Simulation summary

Q: What does TASK give for oxygen interstitial near the heterointerface of an amorphous ZrO2 film on amorphous Al2O3 (4.9 Å deep in the a-Al2O3 layer measured from interface 1, with bonds to 2 Al and 1 O when charged +2, and to 4 Al when charged -2) (remark: one site in one model; a metastable level in HSE06; includes a wider rearrangement of the stack; not converged with the cell's size; the same calculation in HSE06 missed its lab check)?
A: The Fermi level above the amorphous ZrO2 VBM at which charge states 0 and -1 have equal formation energy is 1.27 eV and the Fermi level above the amorphous ZrO2 VBM at which charge states -1 and -2 have equal formation energy is 1.08 eV.